Simulation summary

Q: What does GGA-PBE give for a neutral arsenic-on-phosphorus antisite defect in Al$_4$PAsSb$_2$ (space group R3m, No. 160) (relative to the pure elements, supercell of 32 atoms)?
A: The defect formation enthalpy ΔH$_f$ is 0.07 eV.

Task: estimate the DFT-LDA result for a neutral F interstitial in beta-MnO2 (space group P42/mnm) (24-atom cell, Mn-rich) (remark: doubtful: it includes the strain energy of another functional's geometry).
Answer: defect formation enthalpy ΔH$_f$ 2.52 eV

Task: estimate the GGA-PBEsol result for the neutral germanium vacancy (site 1 of 3) in Ge$_3$Si$_5$ (space group Pm, No. 6) (Ge-rich limit, 32-atom supercell) (remark: doubtful: it includes the strain energy of another functional's geometry).
Answer: defect formation enthalpy ΔH$_f$ 3.39 eV

Q: What does GGA-PBEsol give for the neutral oxygen vacancy (site 2 of 5) in RuMoSr$_2$Ba$_2$O$_8$ (space group Amm2, No. 38) (relative to the pure elements, supercell of 28 atoms) (remark: doubtful: it includes the strain energy of another functional's geometry)?
A: The defect formation enthalpy ΔH$_f$ is 5.65 eV.

Q: What does PET-OMat-S (machine-learned potential) give for the neutral cobalt vacancy (4-fold site) in Co$_7$Hf$_4$Ge$_6$ (space group Im$\bar{3}$m, No. 229) (relative to the pure elements, supercell of 34 atoms)?
A: The defect formation enthalpy ΔH$_f$ is 1.35 eV.

Q: What does MACE-MPA-0 (machine-learned potential) give for the neutral copper vacancy (site 1 of 2) in famatinite (Cu$_3$SbS$_4$) (relative to the pure elements, supercell of 32 atoms)?
A: The defect formation enthalpy ΔH$_f$ is 0.68 eV.

Task: estimate the GGA-PBEsol result for a neutral copper interstitial in Sn$_2$GeSi$_9$ (space group P31m, No. 157) (relative to the pure elements, supercell of 36 atoms).
Answer: defect formation enthalpy ΔH$_f$ 0.98 eV

Q: What does PET-OMAD-S (machine-learned potential) give for the neutral niobium vacancy in NbZrN$_2$ (space group P$\bar{6}$m2, No. 187) (relative to the pure elements, supercell of 36 atoms)?
A: The defect formation enthalpy ΔH$_f$ is 3.43 eV.

Q: What does MACE-MPA-0 (machine-learned potential) give for the neutral zinc vacancy (site 2 of 3) in Zn$_3$Cd$_2$S$_5$ (space group Cm, No. 8) (relative to the pure elements, supercell of 30 atoms)?
A: The defect formation enthalpy ΔH$_f$ is 3.62 eV.

Q: What does DFT-LDA give for a neutral copper interstitial in α-Sn (space group Fd$\bar{3}$m, No. 227) (relative to the pure elements, supercell of 32 atoms) (remark: doubtful: it includes the strain energy of another functional's geometry)?
A: The defect formation enthalpy ΔH$_f$ is 1.24 eV.

Task: estimate the rev-vdW-DF2 result for the neutral sulfur vacancy (site 2 of 4) in ReMo$_2$TaS$_8$ (space group Pmm2, No. 25) (relative to the pure elements, supercell of 24 atoms).
Answer: defect formation enthalpy ΔH$_f$ 3.26 eV

Task: estimate the r²SCAN result for the neutral zinc vacancy (site 3 of 3) in Zn$_5$Cd (space group P$\bar{6}$m2, No. 187) (Cd-rich limit, 24-atom supercell).
Answer: defect formation enthalpy ΔH$_f$ 0.22 eV

Q: What does rev-vdW-DF2 give for a neutral platinum-on-tellurium antisite defect in PtTe (space group R$\bar{3}$m, No. 166) (Pt-rich limit, 28-atom supercell)?
A: The defect formation enthalpy ΔH$_f$ is 1.50 eV.

Task: estimate the PET-OMAD-S (machine-learned potential) result for the neutral aluminum vacancy in Al$_2$Mo (space group P4/mmm, No. 123) (biaxially strained by +0.75% in the (001) plane, supercell of 48 atoms, molybdenum-rich).
Answer: defect formation enthalpy ΔH$_f$ 3.62 eV

Task: estimate the PET-OMat-S (machine-learned potential) result for a neutral Te vacancy (next to 1 Cd, 2 Mg and 1 Zn) in Mg2Cd2ZnTe5 (space group Cm) (30-atom cell, from the pure elements).
Answer: defect formation enthalpy ΔH$_f$ 2.85 eV

Q: What does r²SCAN give for the neutral platinum vacancy in CuPt$_2$Co (space group Pmmm, No. 47) (relative to the pure elements, supercell of 32 atoms) (remark: doubtful: it includes the strain energy of another functional's geometry)?
A: The defect formation enthalpy ΔH$_f$ is 1.80 eV.

Q: What does MACE-MPA-0+D3(BJ) (machine-learned potential) give for a neutral Sn vacancy (next to 6 I) in Sn2BrI3 (space group P3m1) (24-atom cell, from the pure elements)?
A: The defect formation enthalpy ΔH$_f$ is 2.01 eV.

Q: What does GGA-PBE give for the neutral titanium vacancy in a sheet of GaTiCl$_6$ (relative to the pure elements, supercell of 32 atoms)?
A: The defect formation enthalpy ΔH$_f$ is 3.29 eV.

Task: estimate the GGA-PBEsol result for a neutral gallium-on-phosphorus antisite defect (site 2 of 3) in Ga$_2$AsP (space group P3m1, No. 156) (relative to the pure elements, supercell of 36 atoms).
Answer: defect formation enthalpy ΔH$_f$ 2.25 eV

Q: What does r²SCAN give for a neutral magnesium-on-zinc antisite defect in ZnMg$_2$O$_3$ (space group P$\bar{3}$m1, No. 164) (relative to the pure elements, supercell of 48 atoms)?
A: The defect formation enthalpy ΔH$_f$ is -2.91 eV.

Task: estimate the r²SCAN result for a neutral carbon-on-silicon antisite defect in SnSi$_4$C$_5$ (space group I$\bar{4}$, No. 82) (relative to the pure elements, supercell of 40 atoms).
Answer: defect formation enthalpy ΔH$_f$ 4.14 eV

Q: What does GGA-PBEsol give for a neutral Al vacancy in InAlO3 (space group P63/mmc) (30-atom cell, from the pure elements)?
A: The defect formation enthalpy ΔH$_f$ is 12.02 eV.

Q: What does GGA-PBEsol give for the neutral indium vacancy in InAs (space group P3m1, No. 156) (As-rich limit, 36-atom supercell)?
A: The defect formation enthalpy ΔH$_f$ is 2.89 eV.

Task: estimate the GGA-PBEsol result for a neutral vacancy in Pd (space group Fm$\bar{3}$m, No. 225) (relative to the pure elements, supercell of 27 atoms).
Answer: defect formation enthalpy ΔH$_f$ 1.54 eV
Experimentally, Pd (fcc, Fm-3m) has a vacancy formation energy of 1.85 eV.

Q: What does revPBE give for a neutral tin-on-lead antisite defect (site 1 of 2) in TiSnPb$_2$O$_6$ (space group R3m, No. 160) (relative to the pure elements, supercell of 30 atoms)?
A: The defect formation enthalpy ΔH$_f$ is 0.41 eV.

Task: estimate the vdW-DF-cx result for the neutral iodine vacancy (next to 1 Ag and 2 In) in InAgI$_4$ (space group P2/m, No. 10) (relative to the pure elements, supercell of 24 atoms) (remark: doubtful: it includes the strain energy of another functional's geometry).
Answer: defect formation enthalpy ΔH$_f$ 2.43 eV

Task: estimate the GGA-PBE result for the neutral tantalum vacancy (site 1 of 2) in Nb$_2$Ta$_3$C$_5$ (space group R$\bar{3}$m, No. 166) (relative to the pure elements, supercell of 40 atoms).
Answer: defect formation enthalpy ΔH$_f$ 4.25 eV

Task: estimate the GGA-PBE result for the neutral potassium vacancy in NbTaK$_2$O$_6$ (space group Fm$\bar{3}$m, No. 225) (relative to the pure elements, supercell of 40 atoms) (remark: doubtful: it includes the strain energy of another functional's geometry).
Answer: defect formation enthalpy ΔH$_f$ 4.31 eV

Task: estimate the GGA-PBE result for the neutral phosphorus vacancy in Ni$_3$Mg$_2$P (space group R$\bar{3}$m, No. 166) (relative to the pure elements, supercell of 24 atoms).
Answer: defect formation enthalpy ΔH$_f$ 2.65 eV

Task: estimate the GGA-PBE result for the neutral germanium vacancy (next to 2 Ge and 2 Si) in Ge$_2$Si$_7$C (space group Cm, No. 8) (relative to the pure elements, supercell of 30 atoms) (remark: doubtful: it includes the strain energy of another functional's geometry).
Answer: defect formation enthalpy ΔH$_f$ 1.32 eV

Task: estimate the DFT-LDA result for the neutral selenium vacancy in 2H-WSe$_2$ (space group P6$_3$/mmc, No. 194) (W-rich limit, 24-atom supercell) (remark: doubtful: it includes the strain energy of another functional's geometry).
Answer: defect formation enthalpy ΔH$_f$ 2.54 eV

Q: What does r²SCAN give for the neutral silicon vacancy (site 2 of 3) in Zn$_4$Si$_3$GeN$_8$ (space group P1, No. 1) (relative to the pure elements, supercell of 32 atoms)?
A: The defect formation enthalpy ΔH$_f$ is 10.88 eV.